Simulation summary

1. GeSi3O8 (P2/m), Bi substituting for Si (site 2 of 2), 1 in 12: PET-OMat-S (machine-learned potential) substitution energy 8.28 eV
2. ilmenite-type TiNiO3, (0001) facet, 4.5 Å slab: DFT (PBE) (remark: not the ground state) net moment 0.40 μB per atom
3. Cu7InO4 (P2/m), neutral interstitial H atom, 24-atom host supercell: PBE+U+D3(BJ) theoretical widest gap near the Fermi level 0.216 eV, theoretical gap between filled and empty levels 0.000 eV
4. h-MgO, neutral O vacancy, 32-atom host supercell: DFT (PBE) mean outward shift of the defect site's first shell of neighbours 0.015 Å, largest shift of a host atom 0.053 Å
5. 2H-WSSe (P63mc), nanosheet, 3-layer-thick film: r2SCAN+D3(BJ) cleavage energy 0.54 J/m²
6. ZrHf4N5 (R-3m), neutral Hf vacancy (site 1 of 2), 40-atom host supercell: DFT (PBEsol) density of states within about 0.4 eV of the Fermi level 0.262 states/eV per atom
7. Al6Zr10O (P-31m): DFT (PBE) density of states within about 0.4 eV of the Fermi level 0.880 states/eV per atom
8. Mg2PCl (P-6m2): DFT (PBEsol) theoretical widest gap near the Fermi level 1.151 eV, theoretical gap between filled and empty levels 1.151 eV